Calculated properties

With r2SCAN meta-GGA, we obtain for fluorcaphite (SrCa₄(PO₄)₃F) a vibrational free energy (50 K) of 81 meV/atom, a vibrational free energy (100 K) of 79 meV/atom, a vibrational free energy (200 K) of 70 meV/atom, a vibrational free energy (298 K) of 54 meV/atom, a vibrational free energy (600 K) of -27 meV/atom and a vibrational free energy (1000 K) of -189 meV/atom. Calculations on C₂H₁₄CuF₈N₂O₄V₂ [P1̄, No. 2] with r2SCAN+U+rVV10 yield a vibrational free energy (50 K) of 183 meV/atom, a vibrational free energy (100 K) of 182 meV/atom, a vibrational free energy (200 K) of 175 meV/atom, a vibrational free energy (298 K) of 163 meV/atom, a vibrational free energy (600 K) of 102 meV/atom and a vibrational free energy (1000 K) of -19 meV/atom. With r2SCAN meta-GGA, we obtain for Rb₂ZnH₄ [Pnma, No. 62] a vibrational free energy (50 K) of 99 meV/atom, a vibrational free energy (100 K) of 95 meV/atom, a vibrational free energy (200 K) of 79 meV/atom, a vibrational free energy (298 K) of 57 meV/atom, a vibrational free energy (600 K) of -42 meV/atom and a vibrational free energy (1000 K) of -222 meV/atom. Calculations on LaRh2O6 [P-31m] with r2SCAN meta-GGA yield a vibrational free energy (50 K) of 64 meV/atom, a vibrational free energy (100 K) of 62 meV/atom, a vibrational free energy (200 K) of 52 meV/atom, a vibrational free energy (298 K) of 34 meV/atom, a vibrational free energy (600 K) of -56 meV/atom and a vibrational free energy (1000 K) of -232 meV/atom. With r2SCAN meta-GGA, we obtain for Ca₄Mg₄Fe₃H₂₂ [P4̄3m, No. 215] a vibrational free energy (50 K) of 151 meV/atom, a vibrational free energy (100 K) of 150 meV/atom, a vibrational free energy (200 K) of 145 meV/atom, a vibrational free energy (298 K) of 135 meV/atom, a vibrational free energy (600 K) of 83 meV/atom and a vibrational free energy (1000 K) of -29 meV/atom. With r2SCAN meta-GGA, we obtain for Ca₂ZnSnO₅ [Cmc2₁, No. 36] a vibrational free energy (50 K) of 60 meV/atom, a vibrational free energy (100 K) of 58 meV/atom, a vibrational free energy (200 K) of 49 meV/atom, a vibrational free energy (298 K) of 32 meV/atom, a vibrational free energy (600 K) of -58 meV/atom and a vibrational free energy (1000 K) of -234 meV/atom. Calculations on In3(PO4)2 [I-43d] with r2SCAN meta-GGA yield a vibrational free energy (50 K) of 79 meV/atom, a vibrational free energy (100 K) of 77 meV/atom, a vibrational free energy (200 K) of 64 meV/atom, a vibrational free energy (298 K) of 45 meV/atom, a vibrational free energy (600 K) of -47 meV/atom and a vibrational free energy (1000 K) of -221 meV/atom. With r2SCAN meta-GGA, we obtain for Ti5Se4 [I4/m] a vibrational free energy (50 K) of 36 meV/atom, a vibrational free energy (100 K) of 34 meV/atom, a vibrational free energy (200 K) of 18 meV/atom, a vibrational free energy (298 K) of -7 meV/atom, a vibrational free energy (600 K) of -128 meV/atom and a vibrational free energy (1000 K) of -346 meV/atom. Calculations on Ta₄FeP [P4/mcc, No. 124] with r2SCAN meta-GGA yield a vibrational free energy (50 K) of 32 meV/atom, a vibrational free energy (100 K) of 28 meV/atom, a vibrational free energy (200 K) of 9 meV/atom, a vibrational free energy (298 K) of -20 meV/atom, a vibrational free energy (600 K) of -153 meV/atom and a vibrational free energy (1000 K) of -388 meV/atom. Calculations on Ca₅TeSe₄ [I4/m, No. 87] with r2SCAN+rVV10 yield a vibrational free energy (50 K) of 27 meV/atom, a vibrational free energy (100 K) of 23 meV/atom, a vibrational free energy (200 K) of 2 meV/atom, a vibrational free energy (298 K) of -30 meV/atom, a vibrational free energy (600 K) of -171 meV/atom and a vibrational free energy (1000 K) of -418 meV/atom. With r2SCAN meta-GGA, we obtain for magnesium tin nitride [I4̄2d, No. 122] a vibrational free energy (50 K) of 73 meV/atom, a vibrational free energy (100 K) of 72 meV/atom, a vibrational free energy (200 K) of 64 meV/atom, a vibrational free energy (298 K) of 50 meV/atom, a vibrational free energy (600 K) of -29 meV/atom and a vibrational free energy (1000 K) of -187 meV/atom. With r2SCAN+U, we obtain for MgFeScO₄ [Imma, No. 74] a vibrational free energy (50 K) of 70 meV/atom, a vibrational free energy (100 K) of 70 meV/atom, a vibrational free energy (200 K) of 64 meV/atom, a vibrational free energy (298 K) of 51 meV/atom, a vibrational free energy (600 K) of -24 meV/atom and a vibrational free energy (1000 K) of -178 meV/atom. With r2SCAN meta-GGA, we obtain for ZnBe₂Se₃ [Cc, No. 9] a vibrational free energy (50 K) of 49 meV/atom, a vibrational free energy (100 K) of 46 meV/atom, a vibrational free energy (200 K) of 32 meV/atom, a vibrational free energy (298 K) of 9 meV/atom, a vibrational free energy (600 K) of -100 meV/atom and a vibrational free energy (1000 K) of -302 meV/atom. Calculations on MgAg₂In [Fm3̄m, No. 225] with r2SCAN meta-GGA yield a vibrational free energy (50 K) of 20 meV/atom, a vibrational free energy (100 K) of 13 meV/atom, a vibrational free energy (200 K) of -16 meV/atom, a vibrational free energy (298 K) of -56 meV/atom, a vibrational free energy (600 K) of -223 meV/atom and a vibrational free energy (1000 K) of -505 meV/atom. With r2SCAN meta-GGA, we obtain for AuSn [Pnma, No. 62] a vibrational free energy (50 K) of 13 meV/atom, a vibrational free energy (100 K) of 3 meV/atom, a vibrational free energy (200 K) of -32 meV/atom, a vibrational free energy (298 K) of -80 meV/atom, a vibrational free energy (600 K) of -270 meV/atom and a vibrational free energy (1000 K) of -583 meV/atom. With r2SCAN meta-GGA, we obtain for YAcO₂Se [P4mm, No. 99] a vibrational free energy (50 K) of 43 meV/atom, a vibrational free energy (100 K) of 40 meV/atom, a vibrational free energy (200 K) of 24 meV/atom, a vibrational free energy (298 K) of -2 meV/atom, a vibrational free energy (600 K) of -120 meV/atom and a vibrational free energy (1000 K) of -335 meV/atom. Calculations on Gd₂W₂O₇ [I4₁/a, No. 88] with r2SCAN+U yield a vibrational free energy (50 K) of 60 meV/atom, a vibrational free energy (100 K) of 58 meV/atom, a vibrational free energy (200 K) of 47 meV/atom, a vibrational free energy (298 K) of 28 meV/atom, a vibrational free energy (600 K) of -67 meV/atom and a vibrational free energy (1000 K) of -249 meV/atom. Calculations on La₂GeS₅ [P2₁/c, No. 14] with r2SCAN meta-GGA yield a vibrational free energy (50 K) of 36 meV/atom, a vibrational free energy (100 K) of 32 meV/atom, a vibrational free energy (200 K) of 14 meV/atom, a vibrational free energy (298 K) of -14 meV/atom, a vibrational free energy (600 K) of -141 meV/atom and a vibrational free energy (1000 K) of -369 meV/atom. With r2SCAN meta-GGA, we obtain for Ti2Pt2AlSb [I-42d] a vibrational free energy (50 K) of 36 meV/atom, a vibrational free energy (100 K) of 33 meV/atom, a vibrational free energy (200 K) of 17 meV/atom, a vibrational free energy (298 K) of -10 meV/atom, a vibrational free energy (600 K) of -133 meV/atom and a vibrational free energy (1000 K) of -355 meV/atom. With r2SCAN meta-GGA, we obtain for Sc₃GaO₆ [R3̄, No. 148] a vibrational free energy (50 K) of 70 meV/atom, a vibrational free energy (100 K) of 70 meV/atom, a vibrational free energy (200 K) of 64 meV/atom, a vibrational free energy (298 K) of 51 meV/atom, a vibrational free energy (600 K) of -24 meV/atom and a vibrational free energy (1000 K) of -179 meV/atom. Calculations on cubic nickel diselenide with r2SCAN meta-GGA yield a vibrational free energy (50 K) of 30 meV/atom, a vibrational free energy (100 K) of 26 meV/atom, a vibrational free energy (200 K) of 8 meV/atom, a vibrational free energy (298 K) of -21 meV/atom, a vibrational free energy (600 K) of -154 meV/atom and a vibrational free energy (1000 K) of -391 meV/atom. Calculations on La₅Sn₃Br [P6₃/mcm, No. 193] with r2SCAN meta-GGA yield a vibrational free energy (50 K) of 16 meV/atom, a vibrational free energy (100 K) of 8 meV/atom, a vibrational free energy (200 K) of -23 meV/atom, a vibrational free energy (298 K) of -66 meV/atom, a vibrational free energy (600 K) of -243 meV/atom and a vibrational free energy (1000 K) of -537 meV/atom. With r2SCAN meta-GGA, we obtain for C54 titanium digermanide [Fddd, No. 70] a vibrational free energy (50 K) of 34 meV/atom, a vibrational free energy (100 K) of 32 meV/atom, a vibrational free energy (200 K) of 16 meV/atom, a vibrational free energy (298 K) of -11 meV/atom, a vibrational free energy (600 K) of -134 meV/atom and a vibrational free energy (1000 K) of -358 meV/atom. Calculations on Sr₃BiP [Pnma, No. 62] with r2SCAN+rVV10 yield a vibrational free energy (50 K) of 20 meV/atom, a vibrational free energy (100 K) of 13 meV/atom, a vibrational free energy (200 K) of -17 meV/atom, a vibrational free energy (298 K) of -57 meV/atom, a vibrational free energy (600 K) of -226 meV/atom and a vibrational free energy (1000 K) of -509 meV/atom. Calculations on lutetium niobate [P2/c, No. 13] with r2SCAN meta-GGA yield a vibrational free energy (50 K) of 68 meV/atom, a vibrational free energy (100 K) of 66 meV/atom, a vibrational free energy (200 K) of 57 meV/atom, a vibrational free energy (298 K) of 41 meV/atom, a vibrational free energy (600 K) of -45 meV/atom and a vibrational free energy (1000 K) of -215 meV/atom. Calculations on CaMnSnO4 [Imma] with r2SCAN+U yield a vibrational free energy (50 K) of 60 meV/atom, a vibrational free energy (100 K) of 59 meV/atom, a vibrational free energy (200 K) of 49 meV/atom, a vibrational free energy (298 K) of 32 meV/atom, a vibrational free energy (600 K) of -58 meV/atom and a vibrational free energy (1000 K) of -235 meV/atom. With r2SCAN meta-GGA, we obtain for CuCdVO4 [Cmcm] a vibrational free energy (50 K) of 60 meV/atom, a vibrational free energy (100 K) of 57 meV/atom, a vibrational free energy (200 K) of 44 meV/atom, a vibrational free energy (298 K) of 22 meV/atom, a vibrational free energy (600 K) of -82 meV/atom and a vibrational free energy (1000 K) of -275 meV/atom. With r2SCAN meta-GGA, we obtain for Tb₃Mn₃Ga₂Si [P6̄2m, No. 189] a vibrational free energy (50 K) of 26 meV/atom, a vibrational free energy (100 K) of 22 meV/atom, a vibrational free energy (200 K) of 0.0 meV/atom, a vibrational free energy (298 K) of -32 meV/atom, a vibrational free energy (600 K) of -176 meV/atom and a vibrational free energy (1000 K) of -427 meV/atom. With r2SCAN meta-GGA, we obtain for CuZn₂MnS₄ [I4̄2m, No. 121] a vibrational free energy (50 K) of 38 meV/atom, a vibrational free energy (100 K) of 34 meV/atom, a vibrational free energy (200 K) of 18 meV/atom, a vibrational free energy (298 K) of -9 meV/atom, a vibrational free energy (600 K) of -133 meV/atom and a vibrational free energy (1000 K) of -355 meV/atom. With r2SCAN meta-GGA, we obtain for FeSbS [P2₁/c, No. 14] a vibrational free energy (50 K) of 46 meV/atom, a vibrational free energy (100 K) of 44 meV/atom, a vibrational free energy (200 K) of 33 meV/atom, a vibrational free energy (298 K) of 12 meV/atom, a vibrational free energy (600 K) of -92 meV/atom and a vibrational free energy (1000 K) of -289 meV/atom. With r2SCAN meta-GGA, we obtain for Pr₃Si₂S₈I [C2/c, No. 15] a vibrational free energy (50 K) of 41 meV/atom, a vibrational free energy (100 K) of 38 meV/atom, a vibrational free energy (200 K) of 20 meV/atom, a vibrational free energy (298 K) of -7 meV/atom, a vibrational free energy (600 K) of -130 meV/atom and a vibrational free energy (1000 K) of -351 meV/atom. With r2SCAN+rVV10, we obtain for Ba4SeS3 [P2/m] a vibrational free energy (50 K) of 23 meV/atom, a vibrational free energy (100 K) of 17 meV/atom, a vibrational free energy (200 K) of -8 meV/atom, a vibrational free energy (298 K) of -45 meV/atom, a vibrational free energy (600 K) of -200 meV/atom and a vibrational free energy (1000 K) of -467 meV/atom.